{"compound": "ordered Sn₀.₂₅Ge₀.₇₅", "space_group": "P4̄m2", "system": "Liᵢ⁰ center, 32-atom supercell, Sn-rich conditions", "method": "PET-OMat-S (machine-learned potential)", "formation energy [eV]": -0.37}
{"compound": "In2Bi", "space_group": "P63/mmc", "system": "neutral In vacancy (11-fold site), 36-atom cell, In-rich", "method": "RPBE", "remark": "doubtful: it includes the strain energy of another functional's geometry", "formation energy [eV]": -0.25}
{"compound": "Ga4Se3S", "space_group": "P3m1", "system": "neutral Ga vacancy (site 1 of 8), 48-atom cell, from the pure elements", "method": "rev-vdW-DF2", "formation energy [eV]": 2.31}
{"compound": "GaAl2N3", "space_group": "P2", "system": "neutral H interstitial, 24-atom cell, from the pure elements", "method": "PBEsol", "remark": "doubtful: it relaxed to a cell whose proportions differ from the given one's by over 8%", "formation energy [eV]": 3.03}
{"compound": "zinc zirconate (ZnZrO₃)", "space_group": "R3c", "system": "V_Zr⁰ center, 40-site supercell, all Δμ = 0 relative to the elemental phases", "method": "PBEsol", "formation energy [eV]": 15.79}
{"compound": "VSiC₂", "space_group": "P3m1", "system": "v_V⁰ center (site 1 of 2), 32-site supercell, all Δμ = 0 relative to the elemental phases", "method": "PBE", "remark": "doubtful: it includes the strain energy of another functional's geometry", "formation energy [eV]": 4.17}
{"compound": "ScCu₂InO₄", "space_group": "P3̄m1", "system": "Sc_In⁰ center, biaxially strained by -1% in the (0001) plane, supercell of 32 atoms, pure-element chemical potentials", "method": "PBE", "formation energy [eV]": -4.79}
{"compound": "In3Al3P5As", "space_group": "P3m1", "system": "neutral As interstitial, 36-atom cell, from the pure elements", "method": "SevenNet-l3i5 (machine-learned potential)", "formation energy [eV]": 2.12}
{"compound": "Zr₆CN₅", "space_group": "P3̄m1", "system": "V_N⁰ center (site 3 of 3), 36-site supercell, all Δμ = 0 relative to the elemental phases", "method": "MACE-MPA-0 (machine-learned potential)", "formation energy [eV]": 2.93}
{"compound": "In₃Al₃As₂Sb₄", "space_group": "P3m1", "system": "V_Al⁰ center (site 2 of 3), 48-site supercell, all Δμ = 0 relative to the elemental phases", "method": "PBEsol", "formation energy [eV]": 2.48}
{"compound": "Li₆ZnO₄", "space_group": "P4₂/nmc", "system": "Zn_Li⁰ center (site 2 of 2), 44-site supercell, all Δμ = 0 relative to the elemental phases", "method": "LDA", "remark": "doubtful: it includes the strain energy of another functional's geometry", "formation energy [eV]": 3.28}
{"compound": "copper germanide (Cu₃Ge)", "space_group": "P6̄m2", "system": "Cu_Ge⁰ center, 36-atom supercell, Cu-rich conditions", "method": "PBEsol", "remark": "doubtful", "formation energy [eV]": -0.31}
{"compound": "NbWMo₂S₈", "space_group": "Pmm2", "system": "S_Mo⁰ center (site 1 of 2), 24-site supercell, all Δμ = 0 relative to the elemental phases", "method": "revTPSS", "remark": "doubtful: it includes the strain energy of another functional's geometry", "formation energy [eV]": 5.92}
{"compound": "CdHg₂Zn₂Te₅", "space_group": "Imm2", "system": "V_Zn⁰ center (site 1 of 2), 30-site supercell, all Δμ = 0 relative to the elemental phases", "method": "PBEsol", "formation energy [eV]": 2.08}
{"compound": "tungsten (W)", "system": "Oᵢ⁰ center, 32-site supercell, all Δμ = 0 relative to the elemental phases", "method": "PBE", "formation energy [eV]": 0.89}
{"compound": "SnGe₃Se₂Te₂", "space_group": "Pm", "system": "V_Ge⁰ center (site 1 of 3), 32-site supercell, all Δμ = 0 relative to the elemental phases", "method": "PET-MAD-S 1.6 (machine-learned potential)", "formation energy [eV]": 0.23}